DFT results

r²SCAN gives Li3Pd4Be16Si (#215) (spin-orbit: if heavy) a ρph(300 K) along the best-conducting direction (r2SCAN, SOC-corrected where applicable) of 15.42 uOhm cm, a resistivity anisotropy ρ_max/ρ_min (r2SCAN, with any spin-orbit correction) of 1.00, a phonon-limited resistivity at 77 K from the Ziman formula (r2SCAN, including any spin-orbit correction) of 0.96 uOhm cm, a relative temperature coefficient of the electron-phonon resistivity, d(ln ρ)/dT, at 300 K of 0.491 % per K, a Drude relaxation time at 300 K (r2SCAN, with any spin-orbit correction) of 22.8 fs and a Drude plasma energy at the r2SCAN level, with any correction for the spin-orbit interaction of 3.73 eV.

r²SCAN predicts that K2LaC6S2 (#164) (spin-orbit: if heavy) has a ρph(300 K) along the best-conducting direction (r2SCAN, SOC-corrected where applicable) of 7.83 uOhm cm, a resistivity anisotropy ρ_max/ρ_min (r2SCAN, with any spin-orbit correction) of 18.64, a ρph(77 K) from Ziman's resistivity formula of 1.31 uOhm cm, a temperature coefficient of the phonon-limited resistivity at 300 K (r2SCAN, with any spin-orbit correction) of 0.550 % per K, a Drude relaxation time at 300 K (r2SCAN, with any spin-orbit correction) of 44.4 fs and a Drude plasma energy at the r2SCAN level, with any correction for the spin-orbit interaction of 3.10 eV.

r²SCAN gives ScTiN2 (#12) a ρph(300 K) along the best-conducting direction (r2SCAN, SOC-corrected where applicable) of 15.74 uOhm cm.

r²SCAN gives Li5Be2Si2 (#164) (spin-orbit: if heavy) a ρph(300 K) along the best-conducting direction (r2SCAN, SOC-corrected where applicable) of 25.19 uOhm cm, a resistivity anisotropy ρ_max/ρ_min (r2SCAN, with any spin-orbit correction) of 1.24, a ρph(77 K) from Ziman's resistivity formula of 2.88 uOhm cm, a temperature coefficient of the phonon-limited resistivity at 300 K (r2SCAN, with any spin-orbit correction) of 0.408 % per K, a Drude relaxation time at 300 K (r2SCAN, with any spin-orbit correction) of 12.9 fs and a Drude plasma energy at the r2SCAN level, with any correction for the spin-orbit interaction of 3.75 eV.